The etch step (*N)2SiF2 + HF(g) + NH3(g) → (*N)SiF3 + *NH + NH3(g) (HF breaking the Si-N back bond, with NH3 as the proton's relay; once the site has reacted with 1 HF) on amorphous Si3N4 terminated with 4.3 F atoms and 4.3 NH groups per nm² (Si site with initial bond lengths Si-F 1.58, 1.58 Å and Si-N 1.72, 1.74 Å, breaking the 1.72 Å bond, 1.16 nm² cell) was studied in HSE06-D3(BJ)//r2SCAN+rVV10 (remark: not checked against measurements; a better way to the gas may need less; its edge-sharing tetrahedra may be unusually reactive; one patch of a glass that a learned potential made; one site of one small amorphous model; the surface is metastable, as it has a lower form), where its E_des of the gaseous product equals 0.42 eV.
Si-terminated fluorite CoSi2(111) roughened by 0.75 monolayer of its own atoms on random lattice sites (mean over 2 realizations, cleaved with the outermost layer 0.77 Å above the underlying (Co) layer, in-plane cell area 147 Å²) was studied in r2SCAN + Boltzmann transport (remark: this method missed its lab check on pure metals), where its diffuse scattering fraction 1 - p (0 for specular scattering) equals 0.780 and its slope of film resistivity versus inverse thickness per surface, thick-film limit equals 14.73 μΩ cm nm.
Within ωB97M(2)//PBE0-D3(BJ), the gas-phase reaction Ga(guan)3 → Ga(guan)2 + guan (guan: N,N'-diisopropyl-2-dimethylamidoguanidinato) (remark: not checked against measurements) is found to have a bond dissociation enthalpy at 298 K of 336.4 kJ/mol.
Within r²SCAN, layered hexagonal Al0.75Sc0.25N alloyed with Y (8.33% of the cation sublattice), flat layers imposed (in-plane lattice fixed to that of wurtzite (0001) at +1% biaxial strain, one Al32Sc12Y4N48 special quasirandom structure) (remark: not checked against measurements) is found to have an a-axis length of 3.320 angstrom and a cell parameter c of 4.534 angstrom.
Within ωB97M-V//ωB97X-D3(BJ), dissociative electron attachment to gas-phase CF2Br yielding CFBr⁻ + F (remark: not checked against measurements) is found to have a thermodynamic threshold energy at 0 K of 2.73 eV.
An O self-interstitial (O_i) in low quartz (silica) (C1-symmetric defect with net charge +1) was studied in PBEsol at r2SCAN's lattice, where its bond length r(O–O) in the defect center equals 1.343 angstrom.
Within B3LYP-D4/C-PCM, the second transition state in the aqueous cleavage of the Si-Si bond of SiH(SiH3)2-SiH3 (a cluster model of silicon) by HO2⁻ (keeping its O-O bond) (3 further explicit waters, etchant at 1 mol/L, associative path; at this point: Si-Si breaks and H transfer) is found to have a silicon–silicon separation along the bond to the leaving group of 2.783 angstrom and an abs(ν_imag) of 141 1/cm.
An O atom (bonded to 1 In and 2 Ga; to 2 In and 2 Ga without the defect; 2.70 Å from the defect) at interstitial H (charge -1; as H on metal; nearest metals In at 1.9 Å, In at 2.1 Å, Ga at 3.1 Å, Ga at 3.1 Å and Zn at 3.4 Å) in amorphous InGaZnO4 with a low mass density of 5.24 g cm⁻³ was studied in HSE06 on r2SCAN geometries (remark: such values missed their lab check; a learned potential made the glass; usually not the lowest form at this charge; the sign means little, as η is near 1), where its C_Q(¹⁷O) equals 3.94 MHz.